DFT results

compound	symmetry	system	functional	work function [eV]
VAu	P21/m	(010) surface, 4.1 Å film	WC	4.13